one absorbed water molecule (undissociated or split into a hydroxyl pair) in amorphous InGaZnO₄ prepared at a cooling rate of 270 K/ps, charge 0, as two hydroxyls, with O bonded to Ga at 1.88 Å, In at 2.14 Å, and O bonded to Ga at 1.90 Å, In at 2.24 Å by r2SCAN (remark: a learned potential made the glass) → highest harmonic wavenumber of the defect's atoms, with the host held 3687 cm-1, mean Bader charge of that O -1.29 e